* PdSe₂ (space group Pa3̄, no. 205), substitutional Zr on the Pd site (Zr_Pd), 1 in 8: rev-vdW-DF2 density of states within about 0.4 eV of the Fermi energy 0.630 states/eV per atom
* Bi₃Se₄ (space group R3̄m, no. 166), substitutional Ti on the Bi site (Ti_Bi) (site 1 of 2), 1 in 12: r2SCAN+D3(BJ) ΔE_sub -1.45 eV
* Fe₄RhNi₃ (space group Pmma, no. 51), neutral Ni-site vacancy (V_Ni) (site 2 of 3), 32-atom cell: r²SCAN average nearest-neighbor outward relaxation at the defect site -0.024 Å, largest atomic shift in the host crystal 0.230 Å
* Pt2Pd2Sn, (100) film, about 9 Å thick ({100} on the underlying tetragonal axes): vdW-DF-C09 density of states within about 0.2 eV of the Fermi energy 0.705 states/eV per atom
* Al4AsSb3 (space group P3m1), (11-20) surface, 4.3 Å film: EV93 electron affinity χ 3.33 eV
* TiMoSeTe₃ (space group C2/m, no. 12), 2D slab, 1 layer: rVV10 (remark: doubtful) work function 5.15 eV
* Hf4VC5 (space group I4/mmm), (110) surface, 9.1 Å film: rev-vdW-DF2 density of states within about 0.2 eV of the Fermi energy 0.246 states/eV per atom
* Ni8Zr5Ti3 (space group I4/mmm): SevenNet-l3i5 (machine-learned potential) polycrystalline shear modulus in the Voigt-Reuss-Hill approximation 19.11 GPa, Young's modulus E in the Hill approximation 54.68 GPa, single-crystal elastic constant C11 160.3 GPa, single-crystal elastic constant C12 128.1 GPa, single-crystal elastic constant C13 114.4 GPa, single-crystal elastic constant C33 157.3 GPa
* Fe2CoAl (space group Pmmm): PBEsol density of states within about 0.4 eV of the Fermi energy 0.815 states/eV per atom, spin polarization near E_F -9.22 %, max. atomic spin moment m_s 2.478 μB
* Mn4Co3Ni (space group Fmm2): BLYP (remark: doubtful: it includes the strain energy of another functional's geometry) energy of mixing ΔE_mix (reference states: MnCo and MnNi, both in space group Pmma) 10.08 meV atom⁻¹
* TiIrGe(112̄0) surface (space group P6̄m2, no. 187), 8.5 Å film: v2-sregTM work function 4.60 eV
* SrSnO₃ (space group R3̄c, no. 167), substitutional Ag on the Sr site (Ag_Sr), 25% Ag: r2SCAN+D3(BJ)-ATM net magnetic moment of the simulation cell (spin only) 1 μB
* Ba₃Sn₂BiO₉ (space group P3̄m1, no. 164): r²SCAN density of states within about 0.4 eV of the Fermi energy 0.086 states/eV per atom
* TiAu₉(010) surface (space group C2/m, no. 12), 4.0 Å film: HSE06 work function 4.77 eV
* Pt₄Ni₂GeSi₂ (space group Pm, no. 6), substitutional As on the Si site (As_Si) (site 2 of 2), 1 in 8: r²SCAN unit-cell parameter a 6.329 Å, b-axis length 3.574 Å, lattice parameter c 6.388 Å, ⟨d_NN⟩ (dopant site, 9-fold coordination) 2.531 Å, change in cell volume per atom 1.070 %
* Ga2PAs (space group P21/m), (010) surface, 9.8 Å film: r2SCAN+SOC electron affinity χ 4.18 eV
* infinite-layer LaNiO₂, substitutional Sn on the Ni site (Sn_Ni), 1 in 8: HISS net magnetic moment of the simulation cell (spin only) 2 μB, max. atomic spin moment m_s 1.334 μB
* TaRh3, (111) film, about 11 Å thick, with Zn for the outermost Rh: HSE06 density of states within about 0.2 eV of the Fermi energy 0.434 states/eV per atom
* HfAgCuIn, (110) film, about 14 Å thick, with Au for the outermost Ag: HSE06 work function 4.47 eV
* Ta10Nb (space group C2/m), (001) surface, 7.1 Å film: PBEsol γ_surf 2.97 J m-2
* HfPdNiAl (space group P6̄m2, no. 187): PBEsol density of states within about 0.2 eV of the Fermi energy 0.597 states/eV per atom, polycrystalline shear modulus in the Voigt-Reuss-Hill approximation 63.43 GPa, Young's modulus E in the Hill approximation 169.0 GPa, single-crystal elastic constant C11 255.6 GPa, single-crystal elastic constant C12 134.0 GPa, single-crystal elastic constant C13 115.1 GPa
* AgAs₂ (space group P2₁/c, no. 14): PET-OMAD-S+D3(BJ) (machine-learned potential) enthalpy of formation 0.17 eV per atom
* TlHF₂(100) surface (space group I4/mcm, no. 140), 14.6 Å film: r²SCAN γ_surf 0.18 J m-2
* CuAl2-type AgIn₂, substitutional Zr on the In site (Zr_In), 1 in 16: LDA density of states within about 0.4 eV of the Fermi energy 0.446 states/eV per atom
* D022 TiAl₃ (space group I4/mmm, no. 139), substitutional Au on the Ti site (Au_Ti), 1 in 9: LDA density of states within about 0.4 eV of the Fermi energy 0.460 states/eV per atom
* FeNi₅(110) surface (space group P4/mmm, no. 123), 5.2 Å film: HSE06 total magnetic moment per atom 1.25 μ_B/atom
* Mo3ReS6Se2 (space group Pmm2), neutral S vacancy (next to 2 Mo and 1 Re), 24-atom cell, from the pure elements: r2SCAN+D3(BJ) formation energy E_f 2.16 eV
* CaTl₂O₄ (space group Cmcm, no. 63), neutral Tl-site vacancy (V_Tl), 42-atom cell: rVV10 (remark: doubtful) theoretical max. energy gap near E_F 0.333 eV
* PdNb₂Se₆ (space group C2/m, no. 12): HSE06 density of states within about 0.4 eV of the Fermi energy 0.127 states/eV per atom
* SrMgGa₄, (101̄0) thin film, about 12 Å thick (on the ordered crystal's own axes), with Pb for the outermost Ga: PBEsol (remark: doubtful) density of states within about 0.2 eV of the Fermi energy 0.422 states/eV per atom
* Hf3TiRh4Si4 (space group Pm): r²SCAN enthalpy of formation -1.09 eV per atom
* Y₂IrNi(100) surface (space group P2₁/m, no. 11), 15.6 Å film: PBEsol density of states within about 0.2 eV of the Fermi energy 0.616 states/eV per atom